Calculations on In substituting for Al in BaZn2AlSn (I4mm) (1 in 5) with MACE-MPA-0 (machine-learned potential) yield a substitution energy of -0.2 eV. With optB88-vdW, we obtain for a magnesium substitutional on lithium (MgLi) in monoclinic LiInP2O7 (lithium indium diphosphate) (P21, monoclinic) (1 in 6) (remark: doubtful: it includes the strain energy of another functional's geometry) a substitution energy of 0.9 eV. With SevenNet-l3i5 (machine-learned potential), we obtain for a silver substitutional on platinum (AgPt) in hexagonal Cu4PtLa (P-6m2, hexagonal) (1 in 6) a substitution energy of 1.4 eV. Calculations on a germanium substitutional on gold (GeAu) in A15 AuNb3 (1 in 8) with GAM (remark: doubtful: it includes the strain energy of another functional's geometry) yield a substitution energy of -1.9 eV. With GGA-PBEsol, we obtain for a silver substitutional on palladium (AgPd) (site 1 of 7) in orthorhombic ZnPd14As (Amm2, orthorhombic) (1 in 28) a substitution energy of -0.1 eV. Calculations on a silver substitutional on indium (AgIn) in wurtzite indium nitride (1 in 18) with HSE (remark: doubtful: it includes the strain energy of another functional's geometry) yield a substitution energy of 5.1 eV. Calculations on a cadmium substitutional on mercury (CdHg) in tetragonal Hg2Rh (P4/mmm, tetragonal) (1 in 16) with HSE yield a substitution energy of -0.2 eV. Calculations on a silver substitutional on copper (AgCu) in trigonal Cu2Pt7 (P-31m, trigonal) (1 in 6) with DFT-LDA (remark: doubtful: it includes the strain energy of another functional's geometry) yield a substitution energy of 0.5 eV.